V10Ge6C (P-31m)
functional: DFT-r2SCAN
incompressibility K: 171 GPa

VCoRbSe3 (P21/m)
functional: r²SCAN shifted to the HSE06 gap
long-wavelength limit of the optical refractive index n_∞: 3.05
electronic contribution to the dielectric constant: 9.32
n(589 nm): 2.98
birefringence in the long-wavelength limit: 1.020
Δn(589 nm): 1.365
energy at which direct absorption first reaches 1 per micrometre: 1.13 eV

Au4Ba2GeSb3 (P-4m2)
functional: r²SCAN+rVV10
perceptual lightness L*: 75
CIE a*: -3
CIELAB b*: 0.00
CIELAB chroma C*: 3

Mg3Sb2 (magnesium antimonide) (Fdd2), 121Sb Mössbauer parameters
functional: r²SCAN+rVV10
Sb isomer shift relative to InSb: 1.24 mm/s
quadrupolar coupling constant at the Sb nucleus: -3.14 mm/s
electric field gradient V_zz at Sb: 7.16 ×10²¹ V/m²
EFG asymmetry parameter η at the Sb site: 0.38

Ti4SiPN2 (P-6m2)
functional: DFT-r2SCAN
average volume per atom: 12.2 Å³ per atom

MnMoWTa (F-43m)
functional: DFT-r2SCAN
per-atom electron population of the occupied Ta(5d) states: 3.9
occupied Ta 5d band centre relative to E_F: -2.89 eV
per-atom electron population of the occupied W(5d) states: 4.8
occupied W 5d band centre relative to E_F: -3.06 eV
per-atom electron population of the occupied Mo(4d) states: 5.4
occupied Mo 4d band centre relative to E_F: -2.86 eV

PuBi6O12 (R-3)
functional: DFT-HSE06
theoretical band gap E_g: 3.21 eV

NpCuSrSe4 (P21/m)
functional: DFT-r2SCAN
D(E_F): 0.40 per eV per atom

C18H17N3S2 (P21)
functional: r²SCAN+rVV10 shifted to the HSE06 gap
energy at which direct absorption first reaches 1 per micrometre: 3.16 eV
theoretical offset of the absorption onset above the band gap: 0.02 eV
energy at which direct absorption first reaches 10 per micrometre: 3.20 eV
linear absorption coefficient (direct transitions, 589 nm): 0.00 per μm
theoretical maximum power conversion efficiency of a 0.5 μm thick solar cell from direct absorption: 2.8 %

InZn4Ba5 (P4/mmm)
functional: DFT-r2SCAN
per-atom electron population of the occupied Ba(5p) states: 6.0
occupied Ba 5p band centre relative to E_F: -14.09 eV
per-atom electron population of the occupied Zn(3d) states: 10
occupied Zn 3d band centre relative to E_F: -7.23 eV
per-atom electron population of the occupied In(5s) states: 1.7
occupied In 5s band centre relative to E_F: -4.94 eV

ζ-Zn13Mn
functional: DFT-r2SCAN
per-atom electron population of the occupied Mn(3d) states: 6.2
occupied Mn 3d band centre relative to E_F: -2.45 eV
per-atom electron population of the occupied Zn(3d) states: 10
occupied Zn 3d band centre relative to E_F: -7.89 eV

Ag3BiSe3 (R-3)
functional: r²SCAN+rVV10
average volume per atom: 24.0 Å³ per atom